MACE-MPA-0 (machine-learned potential) run on monoclinic Zr4Ta2C5 (010) [C2/m], slab thickness = 9.7 Å finished: surface energy γ = 3.23 J m⁻²
DFT (r2SCAN) run on NbS2, P substituting for S in a sheet, 1 in 24 finished: density of states N(E) averaged over approximately E_F ± 0.4 eV = 0.344 states/eV per atom